First-principles data

crystal  space group  system  functional  workfunction [eV]
Ca3OZn  Cmcm, #63  (111) surface plane  DFT-r2SCAN  2.79